## amorphous phase of In-Ga-Zn-O with 2:1:2 cation stoichiometry, O atom (bonded to 2 In and 1 Zn; 2.68 Å from the defect) at interstitial H (charge -1; as a hydroxyl; nearest metals Ga at 2.3 Å, Zn at 2.4 Å, In at 2.9 Å, Zn at 3.1 Å and In at 3.3 Å)
HSE06 on r²SCAN geometries results
remark: such values missed their lab check; a learned potential made the glass; the structure isn't a minimum in HSE06; metals trap two of the electrons, and in HSE06 such forms are almost never as stable as charge +1; includes a lasting rearrangement of the glass
¹⁷O quadrupolar coupling constant C_Q: 3.70 MHz